Relaxed structures from a DFT study of the reaction N-H* + AlCl3 → N-AlCl2* + HCl (first ligand exchange) on Si(100)-(2×1), with one NH2 and one H on each dimer, and every NH2 on the same side of the row

They can include metastable forms, forms that only their symmetry keeps from distorting, and reference structures, such as a clean host or a free molecule. Many lattices were held, and may come from another functional. Learned potentials proposed many of the starting structures, and made any amorphous part.

A slab (1 Al, 2 Cl, 27 H, 4 N and 56 Si atoms), relaxed in r2SCAN+rVV10 with the first 32 atoms held:
90
Lattice="10.8715 0 0 0 10.8715 0 0 0 27.5" pbc="T T F"
H 0.806 0.806 6.005
H 6.239 0.804 6
H 1.912 1.912 6.005
H 7.35 1.914 6
H 3.524 3.524 6.005
H 8.957 3.522 6
H 4.63 4.63 6.005
H 10.068 4.632 6
H 0.804 6.239 6
H 6.242 6.242 6.005
H 7.348 7.348 6.005
H 1.914 7.35 6
H 3.522 8.957 6
H 8.959 8.959 6.005
H 4.632 10.068 6
H 10.066 10.066 6.005
Si 0 0 6.928
Si 5.436 0 6.928
Si 2.718 2.718 6.928
Si 8.154 2.718 6.928
Si 0 5.436 6.928
Si 5.436 5.436 6.928
Si 2.718 8.154 6.928
Si 8.154 8.154 6.928
Si 4.077 1.359 8.287
Si 9.513 1.359 8.287
Si 1.359 4.077 8.287
Si 6.795 4.077 8.287
Si 4.077 6.795 8.287
Si 9.513 6.795 8.287
Si 1.359 9.513 8.287
Si 6.795 9.513 8.287
Si 8.129 0.024 9.639
Si 5.446 2.702 9.645
Si 10.849 2.742 9.642
Si 8.176 5.419 9.642
Si 2.695 5.458 9.646
Si 0.028 8.118 9.636
Si 5.411 8.178 9.642
Si 2.748 10.849 9.639
Si 1.373 1.366 10.907
Si 4.064 4.078 10.936
Si 6.788 6.795 10.919
Si 9.512 9.497 10.894
Si 6.788 1.363 11.07
Si 9.517 4.087 11.077
Si 1.361 6.789 11.087
Si 4.076 9.509 11.083
Si 5.44 5.432 12.244
Si 8.155 8.157 12.229
Si 0.035 10.83 12.181
Si 2.697 2.726 12.264
Si 5.433 0.008 12.476
Si 8.151 2.723 12.455
Si 0.009 5.427 12.495
Si 2.729 8.14 12.485
Si 9.634 1.282 13.606
Si 3.992 1.427 13.726
Si 6.731 4.147 13.731
Si 4.169 6.725 13.741
Si 9.435 6.871 13.712
Si 6.866 9.447 13.723
Si 1.304 9.585 13.72
Si 1.42 4.001 13.789
Si 2.198 0.515 14.947
Si 4.933 3.213 14.937
Si 7.656 5.941 14.947
Si 10.38 8.652 14.929
Si 8.713 10.398 14.85
Si 0.432 2.2 14.983
Si 3.248 4.946 14.993
Si 5.968 7.666 14.985
H 2.606 0.115 16.326
H 5.318 2.829 16.333
H 8.041 5.573 16.343
H 10.718 8.26 16.326
N 8.344 0.212 16.53
H 7.53 0.829 16.456
N 10.571 2.464 16.514
N 3.018 5.441 16.639
N 5.716 8.197 16.624
H 2.483 6.279 16.827
H 5.072 8.968 16.758
H 10.695 3.379 16.932
H 8.043 10.329 17.153
H 2.817 4.74 17.339
H 5.5 7.475 17.303
Al 9.704 1.252 17.555
Cl 0.044 10.531 18.28
Cl 8.489 2.209 19.007

A slab (1 Al, 2 Cl, 27 H, 4 N and 56 Si atoms), relaxed in r2SCAN+rVV10 with the first 32 atoms held:
90
Lattice="10.8715 0 0 0 10.8715 0 0 0 27.5" pbc="T T F"
H 0.806 0.806 6.005
H 6.239 0.804 6
H 1.912 1.912 6.005
H 7.35 1.914 6
H 3.524 3.524 6.005
H 8.957 3.522 6
H 4.63 4.63 6.005
H 10.068 4.632 6
H 0.804 6.239 6
H 6.242 6.242 6.005
H 7.348 7.348 6.005
H 1.914 7.35 6
H 3.522 8.957 6
H 8.959 8.959 6.005
H 4.632 10.068 6
H 10.066 10.066 6.005
Si 0 0 6.928
Si 5.436 0 6.928
Si 2.718 2.718 6.928
Si 8.154 2.718 6.928
Si 0 5.436 6.928
Si 5.436 5.436 6.928
Si 2.718 8.154 6.928
Si 8.154 8.154 6.928
Si 4.077 1.359 8.287
Si 9.513 1.359 8.287
Si 1.359 4.077 8.287
Si 6.795 4.077 8.287
Si 4.077 6.795 8.287
Si 9.513 6.795 8.287
Si 1.359 9.513 8.287
Si 6.795 9.513 8.287
Si 8.129 0.023 9.64
Si 5.449 2.696 9.642
Si 10.849 2.743 9.642
Si 8.178 5.421 9.643
Si 2.695 5.458 9.643
Si 0.022 8.121 9.638
Si 5.412 8.179 9.643
Si 2.749 10.85 9.639
Si 1.373 1.366 10.908
Si 4.065 4.071 10.925
Si 6.793 6.8 10.921
Si 9.504 9.497 10.904
Si 6.787 1.358 11.072
Si 9.517 4.087 11.077
Si 1.358 6.792 11.082
Si 4.08 9.515 11.085
Si 5.449 5.417 12.224
Si 0.037 10.83 12.182
Si 2.702 2.726 12.26
Si 8.146 8.16 12.251
Si 8.15 2.72 12.45
Si 5.434 0.008 12.49
Si 0.009 5.433 12.493
Si 2.723 8.147 12.475
Si 9.639 1.288 13.602
Si 3.99 1.432 13.733
Si 6.737 4.146 13.724
Si 4.164 6.71 13.692
Si 9.436 6.868 13.722
Si 1.309 9.59 13.726
Si 1.423 4.006 13.779
Si 6.854 9.445 13.762
Si 4.937 3.222 14.936
Si 7.647 5.946 14.938
Si 10.384 8.656 14.933
Si 8.72 10.407 14.851
Si 2.198 0.52 14.957
Si 0.439 2.209 14.974
Si 3.25 4.953 14.979
Si 5.907 7.643 14.974
H 2.592 0.129 16.34
H 5.318 2.847 16.336
H 8.024 5.566 16.334
H 10.722 8.278 16.335
N 8.361 0.252 16.525
H 7.534 0.851 16.452
N 10.584 2.501 16.504
N 5.266 8.066 16.523
N 3.017 5.489 16.622
H 2.307 6.193 16.788
H 10.742 3.412 16.92
H 4.652 7.372 16.94
H 5.852 8.482 17.234
H 8.099 10.388 17.184
H 2.965 4.784 17.348
Al 9.705 1.311 17.552
Cl 0.005 10.577 18.318
Cl 8.447 2.259 18.974

A slab (1 Al, 2 Cl, 27 H, 4 N and 56 Si atoms), relaxed in r2SCAN+rVV10 with the first 32 atoms held:
90
Lattice="10.8715 0 0 0 10.8715 0 0 0 27.5" pbc="T T F"
H 0.806 0.806 6.006
H 6.239 0.804 6
H 1.912 1.912 6.006
H 7.35 1.914 6
H 3.524 3.524 6.006
H 8.957 3.522 6
H 4.63 4.63 6.006
H 10.068 4.632 6
H 0.804 6.239 6
H 6.242 6.242 6.006
H 7.348 7.348 6.006
H 1.914 7.35 6
H 3.522 8.957 6
H 8.959 8.959 6.006
H 4.632 10.068 6
H 10.066 10.066 6.006
Si 0 0 6.928
Si 5.436 0 6.928
Si 2.718 2.718 6.928
Si 8.154 2.718 6.928
Si 0 5.436 6.928
Si 5.436 5.436 6.928
Si 2.718 8.154 6.928
Si 8.154 8.154 6.928
Si 4.077 1.359 8.287
Si 9.513 1.359 8.287
Si 1.359 4.077 8.287
Si 6.795 4.077 8.287
Si 4.077 6.795 8.287
Si 9.513 6.795 8.287
Si 1.359 9.513 8.287
Si 6.795 9.513 8.287
Si 8.13 0.024 9.639
Si 5.446 2.702 9.646
Si 10.85 2.742 9.642
Si 8.176 5.419 9.643
Si 2.696 5.458 9.646
Si 0.028 8.118 9.637
Si 5.412 8.178 9.642
Si 2.748 10.849 9.64
Si 1.373 1.366 10.909
Si 4.064 4.078 10.937
Si 6.788 6.795 10.921
Si 9.512 9.497 10.895
Si 6.787 1.363 11.07
Si 9.518 4.087 11.077
Si 1.361 6.789 11.089
Si 4.076 9.508 11.084
Si 5.439 5.433 12.245
Si 8.155 8.156 12.23
Si 0.035 10.83 12.182
Si 2.697 2.726 12.266
Si 5.433 0.007 12.476
Si 8.151 2.724 12.453
Si 0.01 5.427 12.497
Si 2.728 8.139 12.488
Si 9.633 1.283 13.606
Si 3.993 1.426 13.727
Si 6.732 4.147 13.73
Si 4.169 6.725 13.744
Si 9.435 6.871 13.715
Si 6.866 9.447 13.724
Si 1.304 9.586 13.723
Si 1.421 4.002 13.793
Si 2.197 0.517 14.95
Si 4.937 3.211 14.936
Si 7.656 5.94 14.948
Si 10.379 8.654 14.932
Si 8.711 10.4 14.851
Si 0.43 2.201 14.984
Si 3.253 4.942 14.997
Si 5.968 7.666 14.987
H 2.607 0.116 16.329
H 5.322 2.826 16.332
H 8.04 5.568 16.344
H 10.717 8.262 16.329
H 7.523 0.838 16.446
N 8.335 0.22 16.526
N 10.563 2.47 16.511
N 3.035 5.424 16.65
N 5.715 8.199 16.625
H 5.072 8.972 16.756
H 10.699 3.382 16.933
H 2.463 6.233 16.853
H 8.029 10.34 17.151
H 5.491 7.476 17.301
H 2.888 4.712 17.353
Al 9.691 1.262 17.553
Cl 0.033 10.542 18.279
Cl 8.469 2.219 19.001

A slab (1 Al, 2 Cl, 27 H, 4 N and 56 Si atoms), relaxed in r2SCAN+rVV10 with the first 32 atoms held:
90
Lattice="10.8715 0 0 0 10.8715 0 0 0 27.5" pbc="T T F"
H 0.806 0.806 6.006
H 6.239 0.804 6
H 1.912 1.912 6.006
H 7.35 1.914 6
H 3.524 3.524 6.006
H 8.957 3.522 6
H 4.63 4.63 6.006
H 10.068 4.632 6
H 0.804 6.239 6
H 6.242 6.242 6.006
H 7.348 7.348 6.006
H 1.914 7.35 6
H 3.522 8.957 6
H 8.959 8.959 6.006
H 4.632 10.068 6
H 10.066 10.066 6.006
Si 0 0 6.928
Si 5.436 0 6.928
Si 2.718 2.718 6.928
Si 8.154 2.718 6.928
Si 0 5.436 6.928
Si 5.436 5.436 6.928
Si 2.718 8.154 6.928
Si 8.154 8.154 6.928
Si 4.077 1.359 8.287
Si 9.513 1.359 8.287
Si 1.359 4.077 8.287
Si 6.795 4.077 8.287
Si 4.077 6.795 8.287
Si 9.513 6.795 8.287
Si 1.359 9.513 8.287
Si 6.795 9.513 8.287
Si 8.13 0.022 9.642
Si 5.451 2.694 9.643
Si 10.849 2.743 9.641
Si 8.176 5.423 9.643
Si 2.693 5.46 9.644
Si 0.021 8.122 9.64
Si 5.414 8.177 9.644
Si 2.751 10.85 9.639
Si 1.375 1.367 10.905
Si 4.071 4.078 10.922
Si 6.801 6.807 10.925
Si 9.505 9.498 10.908
Si 6.784 1.354 11.077
Si 9.514 4.084 11.073
Si 1.356 6.791 11.085
Si 4.08 9.512 11.082
Si 5.455 5.422 12.224
Si 0.042 10.834 12.183
Si 2.711 2.725 12.253
Si 8.145 8.17 12.262
Si 8.152 2.72 12.45
Si 10.863 5.437 12.492
Si 2.724 8.147 12.475
Si 5.439 10.861 12.492
Si 9.582 1.231 13.602
Si 4.004 1.433 13.721
Si 6.726 4.134 13.725
Si 4.162 6.706 13.693
Si 9.438 6.88 13.734
Si 1.28 9.561 13.726
Si 1.426 4.016 13.765
Si 6.864 9.447 13.781
Si 2.217 0.485 14.932
Si 0.464 2.148 14.853
Si 4.925 3.222 14.938
Si 7.649 5.933 14.938
Si 3.229 4.964 14.975
Si 5.918 7.618 14.98
Si 10.351 8.673 14.958
Si 8.661 10.43 14.977
H 2.598 0.146 16.333
H 5.306 2.842 16.333
H 8.024 5.551 16.337
H 10.743 8.276 16.34
N 8.369 0.274 16.512
N 10.628 2.498 16.532
H 10.034 3.329 16.472
N 2.808 5.602 16.526
N 5.377 7.849 16.622
H 4.665 8.552 16.785
H 7.424 0.218 16.873
H 3.501 6.221 16.938
H 0.499 2.748 17.188
H 2.411 5.006 17.24
H 6.08 7.909 17.349
Al 9.564 1.15 17.555
Cl 0.292 10.836 18.308
Cl 8.619 2.415 18.975
